At the MACE-MPA-0 (machine-learned potential) level, Fe₆CoRh in P4̄m2 shows a lowest q = 0 optical phonon frequency ν_opt (minus sign if imaginary) of 81.42 cm-1.
According to GGA-PBEsol, SrAg₂SnSe₄ in I4̄2m has a lowest q = 0 optical phonon frequency ν_opt (minus sign if imaginary) of -35.09 cm-1.
According to MEAM (force field), Fe₂Mn in Immm (remark: not the ground state) has a lowest q = 0 optical phonon frequency ν_opt (minus sign if imaginary) of 140.1 cm-1.
At the GGA-PBEsol level, RuYF₆ in R3̄m shows a lowest q = 0 optical phonon frequency ν_opt (minus sign if imaginary) of -98.11 cm-1.